Crystal & Symmetry & Functional & ⟨d⟩ from the As site to its 4 NNs [Å] \\
\hline
monoclinic CoAsS3 & C2/m, no. 12 & r2SCAN+rVV10 & 2.401 \\
monoclinic barium calcium copper arsenide BaCaCu8As4 & C2/m, no. 12 & r2SCAN & 2.404 \\
monoclinic WAsS5 & C2/c, no. 15 & r2SCAN & 2.221 \\
monoclinic BaSiAs2O8 & C2/m, no. 12 & HSE06 & 1.688 \\